Computed values

At the PBEsol level, 2H-SiC (P63mc) (+1.6% biaxial strain in the (0001) plane, other dimensions held) shows a strain-induced change in total energy of 9.697 meV per atom and a mean in-plane stress (negative in compression) of 9.140 GPa.

At the MACE-MPA-0 (machine-learned potential) level, tetragonal GeSi₃ (P-4m2) (biaxially strained by -2.4% in the (001) plane) shows a strain-induced change in total energy of 9.294 meV per atom and a mean in-plane stress (negative in compression) of -2.993 GPa.

According to PBE, zinc-blende CdS (F-43m) (+4.5% biaxial strain in (001), no Poisson relaxation) has a strain-induced change in total energy of 33.57 meV per atom and a mean in-plane stress (negative in compression) of 4.248 GPa.

At the PBEsol level, zinc-blende ZnS (uniaxial ε_[111] = +1.5%, ε_⊥ = 0) shows a strain-induced change in total energy of 1.250 meV per atom.

At the SevenNet-l3i5 (machine-learned potential) level, cubic CeO₂ (biaxially strained by -0.75% in the (001) plane) shows a strain-induced change in total energy of 1.722 meV per atom and a mean in-plane stress (negative in compression) of -2.727 GPa.

According to PET-OMat-S (machine-learned potential), hexagonal Li₃P (biaxially strained by +1% in the (0001) plane) has a strain-induced change in total energy of 1.071 meV per atom and a mean in-plane stress (negative in compression) of 1.145 GPa.

According to GFN1-xTB (tight binding), cubic C (Fd-3m) (biaxially strained by -0.8% in the (001) plane) has a strain-induced change in total energy of 2.718 meV per atom and a mean in-plane stress (negative in compression) of -9.887 GPa.

According to r2SCAN, trigonal SnSi₃ (P3m1) (biaxially strained by -1% in the (0001) plane) has a strain-induced change in total energy of 2.751 meV per atom and a mean in-plane stress (negative in compression) of -1.920 GPa.

According to PET-MAD-S 1.6 (machine-learned potential), antifluorite Li₂S (Fm-3m) (biaxially strained by -1.5% in the (110) plane) has a strain-induced change in total energy of 2.175 meV per atom and a mean in-plane stress (negative in compression) of -1.562 GPa.

According to PBE+D3(BJ), trigonal InAlPAs (P3m1) (biaxially strained by +0.75% in the (0001) plane) has a strain-induced change in total energy of 1.256 meV per atom and a mean in-plane stress (negative in compression) of 1.088 GPa.

According to PET-OMat-S (machine-learned potential), tetragonal Si₂GeSn (P-4m2) (biaxially strained by -1% in the (001) plane) has a strain-induced change in total energy of 1.654 meV per atom and a mean in-plane stress (negative in compression) of -1.073 GPa.

According to PET-OMat-S (machine-learned potential), tetragonal ZrS (P4/nmm) (strained +4.5% in shear between [100] and [001]) has a strain-induced change in total energy of 1.231 meV per atom and a shearing stress of 0.637 GPa.

According to GFN1-xTB (tight binding), rock-salt TiC (Fm-3m) (+1.6% biaxial strain in the (110) plane, other dimensions held) has a strain-induced change in total energy of 9.824 meV per atom and a mean in-plane stress (negative in compression) of 9.370 GPa.

According to PBEsol+D3, tetragonal MgCdS₂ (P-4m2) (+3% biaxial strain in (001), no Poisson relaxation) has a strain-induced change in total energy of 16.54 meV per atom and a mean in-plane stress (negative in compression) of 3.670 GPa.

According to PET-OMat-S+D3(BJ) (machine-learned potential), wurtzite AlN (P63mc) (+2% biaxial strain in the (0001) plane) has a strain-induced change in total energy of 11.35 meV per atom and a mean in-plane stress (negative in compression) of 8.401 GPa.

According to PET-MAD-S 1.6 (machine-learned potential), rock-salt PbSe (Fm-3m) (-0.8% biaxial strain in the (001) plane) has a strain-induced change in total energy of 1.431 meV per atom and a mean in-plane stress (negative in compression) of -1.013 GPa.

According to GFN1-xTB (tight binding), tetragonal InGaN₂ (P-4m2) (biaxially strained by +2% in the (110) plane) has a strain-induced change in total energy of 4.255 meV per atom and a mean in-plane stress (negative in compression) of 2.277 GPa.

According to PBE+D3(BJ), orthorhombic GaAlPSb (Pmm2) (-2.4% strain applied along the [010] axis) has a strain-induced change in total energy of 4.786 meV per atom and a σ (uniaxial, tension positive) of -2.659 GPa.

At the r2SCAN level, rhombohedral HfSiC₂ (R3m) (+1% strain applied along the [0001] axis) shows a strain-induced change in total energy of 1.365 meV per atom and a σ (uniaxial, tension positive) of 3.387 GPa.

According to GFN1-xTB (tight binding), orthorhombic SiGe (Pmma) (-1.5% biaxial strain in (001), no Poisson relaxation) has a strain-induced change in total energy of 6.007 meV per atom and a mean in-plane stress (negative in compression) of -2.861 GPa.

According to PET-OMat-S (machine-learned potential), tetragonal TiSi₃C₄ (P-4m2) (biaxially strained by -1% in the (001) plane) has a strain-induced change in total energy of 2.491 meV per atom and a mean in-plane stress (negative in compression) of -3.617 GPa.

At the r2SCAN level, zinc-blende BN (biaxially strained by +3% in the (001) plane) shows a strain-induced change in total energy of 28.22 meV per atom and a mean in-plane stress (negative in compression) of 24.88 GPa.

At the PET-OMAD-S (machine-learned potential) level, fluorite-type PtGa₂ (biaxially strained by +1% in the (110) plane) shows a strain-induced change in total energy of 1.562 meV per atom and a mean in-plane stress (negative in compression) of 1.330 GPa.

At the SevenNet-l3i5 (machine-learned potential) level, hcp Mg (P63/mmc) (+1% biaxial strain in the (0001) plane) shows a strain-induced change in total energy of 0.664 meV per atom and a mean in-plane stress (negative in compression) of 0.459 GPa.

At the PBEsol level, tetragonal Ga₂AlN₃ (I-4m2) (+1% biaxial strain in (001), no Poisson relaxation) shows a strain-induced change in total energy of 2.326 meV per atom.

At the PBE+D3(BJ) level, tetragonal CdZnS₂ (P-4m2) (biaxially strained by +1.2% in the (001) plane) shows a strain-induced change in total energy of 1.262 meV per atom and a mean in-plane stress (negative in compression) of 0.689 GPa.

According to PBE, rock-salt LiCl (Fm-3m) (biaxially strained by +2.4% in the (001) plane) has a strain-induced change in total energy of 2.481 meV per atom and a mean in-plane stress (negative in compression) of 1.180 GPa.

At the r2SCAN level, ZnSe (biaxially strained by -1% in the (001) plane) shows a strain-induced change in total energy of 1.419 meV per atom and a mean in-plane stress (negative in compression) of -0.858 GPa.

According to PBEsol, hexagonal ScAuGe (P6₃mc) (biaxially strained by -4.5% in the (0001) plane) has a strain-induced change in total energy of 69.33 meV per atom and a mean in-plane stress (negative in compression) of -13.94 GPa.

According to LAK, orthorhombic Li₂PdO₂ (Immm) (-0.75% strain applied along the [010] axis) has a strain-induced change in total energy of 0.349 meV per atom and a σ (uniaxial, tension positive) of -1.048 GPa.

At the PET-OMAD-S (machine-learned potential) level, Sc2InN3 (I4/mmm) (+1.2% uniaxial strain along [001]) shows a strain-induced change in total energy of 1.170 meV per atom and a σ (uniaxial, tension positive) of 2.702 GPa.

At the optB88-vdW level, tetragonal GaBP₂ (P-4m2) (biaxially strained by -0.5% in the (001) plane) shows a strain-induced change in total energy of 0.554 meV per atom and a mean in-plane stress (negative in compression) of -1.085 GPa.